DFT results

Q: What does r2SCAN give for Cu3Hf8Rh [P4/mmm]?
A: The electric field gradient Vzz at Rh is -1.44 ×10²¹ V/m² and the quadrupole asymmetry parameter for rhodium is 0.00.

Task: estimate the r2SCAN result for FeSc3 [Immm].
Answer: plasma energy 2.41 eV, rms electron group velocity at EF 2.37 ×10⁵ m/s, ρ0λ product 21.4 ×10⁻¹⁶ Ω m², min. plasma freq. 1.40 eV, maximum Drude plasma frequency 3.25 eV and resistivity–mean free path product along the best axis 12.1 ×10⁻¹⁶ Ω m²

Task: estimate the r2SCAN result for Mo13Ta2 [P-1].
Answer: theoretical energy gap including spin-orbit interaction 0.00 eV

Q: What does HSE06 give for O24P6TiV5 [P1]?
A: The max. abs. magnetic moment per V atom (within atomic spheres) is 2.26 Bohr magnetons.